{"formula": "InGaZnO₄ (amorphous, low density, 5.53 g/cm³)", "case": "O atom (neighbours Ga at 1.81 Å (which has 5 O), Zn at 1.92 Å (4 O), Zn at 1.93 Å (4 O); 3.36 Å from the defect) at an O vacancy (charge 0; the missing O was bonded to 2 In and 1 Ga; nearest metals Ga at 1.2 Å, In at 1.8 Å, In at 2.6 Å, Ga at 3.3 Å and Zn at 3.6 Å)", "xc": "DFT-r2SCAN", "remark": "such values missed their lab check; a learned potential made the glass; the sign means little, as η is near 1", "quadrupole coupling C_Q of ¹⁷O [MHz]": 3.57, "field-gradient asymmetry η": 0.97}